## Ta3In2Se6 [R32], (10-11) surface, 5.0 Å film
vdW-DF3-opt1 results
DOS near E$_{F}$ (about ±0.2 eV): 0.368 states/eV per atom

## monoclinic YIn$_{2}$SnSe$_{4}$ [P2/m]
DFT (r2SCAN) results
unit cell dimension a: 7.448 Å
lattice constant b: 4.130 Å
lattice parameter c: 7.515 Å

## RuB2 [Pmmn], Lu substituting for Ru, 1 in 8
DFT (LDA) results
remark: doubtful: it includes the strain energy of another functional's geometry
substitution energy E$_{sub}$: 1.74 eV

## tetragonal Gd$_{2}$BiO$_{2}$ [I4/mmm], (1 0 0)-oriented surface, thickness t = 3.9 Å
DFT (r2SCAN) results
net magnetic moment μ: 2.87 μB per atom

## rhombohedral Y2Fe17N3 [R-3m]
DFT (r2SCAN) results
DOS near E$_{F}$ (about ±0.4 eV): 0.467 states/eV per atom
electron spin polarization in an energy window around E$_{F}$: -18.49 %
maximum atom-resolved spin moment: 3.022 μ_B

## tetragonal ScCoBN [P4/nmm], (1 0 0)-oriented surface, thickness t = 6.6 Å
vdW-DF3-opt2 results
remark: doubtful: it includes the strain energy of another functional's geometry
surface energy per unit area: 2.69 J/m2

## alpha-Mg$_{2}$C$_{3}$, (1 0 0)-oriented surface, thickness t = 15.8 Å
DFT (LDA) results
remark: doubtful: it includes the strain energy of another functional's geometry
surface energy per unit area: 1.57 J/m2

## trigonal BaFeTeO$_{6}$ [P312], (11$\bar{2}$0)-oriented surface, thickness t = 7.6 Å
r2SCAN+rVV10 results
WF: 6.69 eV